Computed values

Task: estimate the DFT (PBEsol) result for SiGe3C6 (Cm, no. 8) (remark: doubtful: the cell and its end members may not have kept one structure).
Answer: energy of mixing from Si2C3 and Ge2C3 in the C2/m structure 3.089 meV/atom

Task: estimate the GFN1-xTB (tight binding) result for SiGeC3 (Cm, no. 8) (remark: doubtful: the cell and its end members may not have kept one structure).
Answer: energy of mixing from Si2C3 and Ge2C3 in the C2/m structure -22.04 meV/atom

Q: What does HSE06 hybrid DFT give for Si3GeC6 (Cm, no. 8) (remark: doubtful: the cell and its end members may not have kept one structure)?
A: The energy of mixing from Si2C3 and Ge2C3 in the C2/m structure is 5.377 meV/atom.